First-principles data

When a surface Ru atom (bonded to 6 Al and 4 Ru, and to Ga of the adsorbate; level with the adsorbate-free surface's top heavy atom; one of 2 alike) beside reacted GaEt3 (split into C2H5Ga (on Al and Ru) and 2 × C2H5 (on Ru)) on pristine RuAl (110) facet (surface coverage 1.00 nm⁻²) is calculated with PBEsol ΔSCF on r2SCAN+rVV10 geometries (remark: its lab check passed, but had no case like this; its calibration, in a metal, may not carry over; other products may be lower), the Ru 3d5/2 BE (vs. E_F, one-point calibration to experiment) is 278.69 eV.
We ran HSE06 hybrid DFT on Sn at the Hf position (SnHf) in monoclinic hafnium oxide (P21/c, No. 14) (charge -1, spin 1/2, about C1 symmetry, nucleus: O with 2 Hf at 2.02 to 2.10 Å and 1 Sn at 2.09 Å, 2.09 Å from the atom with the most spin) (remark: this charge is never the stable one) and found that its principal component of A(¹⁷O) with the smallest absolute value is -66.9 MHz, its principal component of A(¹⁷O) with the second-largest magnitude is -67.5 MHz, its largest-magnitude principal value of the ¹⁷O hyperfine tensor is -97.5 MHz and its core-polarization contribution to the ¹⁷O isotropic hyperfine coupling constant is 7.17 MHz.
We ran DFT (PBEsol) on the open step along [1-100] on the (0001) surface of Ru (P63/mmc) (unreconstructed, one layer high, from the vicinal (1 1 -2 11) surface with terraces 7.4 Å wide, mean of two alternating steps, mean over the Ru atoms with 10 neighbours within 3.15 Å) and found that its atomic shift from the bulk-truncated position perpendicular to the vicinal plane (positive toward the vacuum) is -0.01 angstrom, its average bond length change relative to bulk is -0.3 % and its occupied d-band center relative to the Fermi level is -2.85 eV.
When a C atom (in C4H10AlO; bonded to 3 H and Al) of reacted AlMe2(OiPr) (split into C4H10AlO (on Rh) and CH3 (on Rh)) on bare Rh(111) (coverage 1.01 per nm²) is calculated with r2SCAN on r2SCAN+rVV10 geometries (remark: other products may be lower), the C Bader charge (ground state) is -0.71 e, the Bader charge on C in the core-hole state, including the charge of the hole is -1.36 e and the adsorbate's uptake of Bader electrons in response to core ionisation (overstates the charge transfer) is 0.56.
When thermal IrSi ALD on IrSi(011) (Si termination, b < a < c) with IrCl(CO)3 precursor followed by Si2H6 co-reactant (doses: 10 Pa for 2 s then 100 Pa for 10 s, with 5 s purges) is calculated with a mean-field microkinetic model on rev-vdW-DF2 (worse than guessing on published processes) (remark: this model missed its lab check; growth from the precursor alone may be false; the model has no sink for the precursor's carbon, so any that stays limits growth; some by-products' volatility is assumed; unlimited, CVD-like growth from an endless supply of gas, off the film's composition; the amount may depend on the film's assumed reach), the net Ir loading per cycle at T = 400 °C is 77 atoms/nm² and the net Si loading per cycle at T = 400 °C is 130 atoms/nm².
We ran r2SCAN+rVV10 on host Si-O bond close to the interface of an amorphous La2O3 film on amorphous SiO2 (2.7 Å into the amorphous SiO2 from interface 1, total charge 0, reaction: Si-O + a free H atom → Si• + H-O) (remark: one path at one site in one model; an end point may not be fully relaxed; may include a change elsewhere in the stack; not checked against measurements) and found that its energy of the final state relative to the neutral site alone and a free H atom is -0.17 eV.
We ran rev-vdW-DF2 on r2SCAN+rVV10 geometries on 1H-WSe2 monolayer, free-standing, with two side-by-side Se vacancies in the upper Se plane and one Ta atom (remark: not checked against measurements; from below, a trap on the path costs more to leave; assumes that the spin changes freely) and found that its out-of-plane diffusion barrier across the sheet from the top side, from the landing site is 4.77 eV.
We ran DD-PBE0 on chlorine incorporated in place of oxygen in an amorphous oxide of In, Ga and Zn in the atomic ratio 2:1:2 (O site, originally CN = 4 with r(Zn–O) = 2.03, 2.08 Å and r(In–O) = 2.11, 2.25 Å) (remark: a learned potential made the glass; not checked against measurements; one site in one model; includes a lasting rearrangement of the glass) and found that its E_c − ε(+/−) is -0.52 eV.